Sn$_3$Ni$_4$Ca$_2$Ge in P$\bar{4}$m2 was studied in r2SCAN, where its Fermi-level DOS including spin-orbit effects equals 0.54 per eV per atom.
MgMn2Br6 in C2/m was studied in r2SCAN+U+rVV10 shifted to the HSE06 gap, where its long-wavelength refractive index equals 1.91, its high-frequency dielectric constant ε$_∞$ equals 3.64, its n at 589 nm equals 1.95, its long-wavelength refractive-index anisotropy equals 0.040, its birefringence (λ = 589 nm) equals 0.044 and its Abbe no. equals 32.
Within r2SCAN, Pt$_2$HfMg in Cmcm is found to have a bandwidth of hyperbolic dispersion of 0.00 eV and an absorptive part ε$_2$ of the interband dielectric function averaged from 800 to 2500 nm of 35.
Within r2SCAN, Pd$_2$Ni$_2$La$_3$Si$_4$ in Immm is found to have a R at λ = 450 nm of 40 %, a R at λ = 550 nm of 41 %, a R at λ = 633 nm of 46 % and a R at λ = 650 nm of 48 %.
Within r2SCAN+rVV10, GeNbTe in P4/nmm is found to have a centroid of the occupied Te 5s PDOS (E$_F$ = 0) of -11.87 eV, a 5p orbital population per Te atom (occupied states) of 4.2 and a centroid of the occupied Te 5p PDOS (E$_F$ = 0) of -3.53 eV.
Within r2SCAN+U, Sr4CuFe3O12 in Im-3m is found to have an EFG V$_{zz}$ (Sr) of -0.39 ×10²¹ V/m², an EFG asymmetry (Sr) of 0.00, a Sr NQCC (absolute value) of 2.90 MHz, a Sr NQR frequency ν$_{NQR}$ (highest line) of 0.483 MHz, an EFG V$_{zz}$ (Cu) of 0.00 ×10²¹ V/m² and an EFG V$_{zz}$ (Fe) of -4.78 ×10²¹ V/m².
Sc5RuAl4 in P4/mmm was studied in r2SCAN, where its mean net atomic charge of Sc from Bader analysis equals 1.35 e, its mean net atomic charge of Ru from Bader analysis equals -1.88 e and its mean net atomic charge of Al from Bader analysis equals -1.22 e.
Within r2SCAN, GaPdPt$_2$ in Fmmm is found to have a C$_{44}$ of 59.4 GPa, a C$_{55}$ of 83.9 GPa and a C$_{66}$ of 83.3 GPa.